Computed values

crystal	space group	case	method	d_max from As to its first coordination shell [Å]	strain along the (001) plane normal [%]
orthorhombic AlBAsSb	Pmm2, #25	+1% (001) biaxial strain	r2SCAN	2.438	-0.665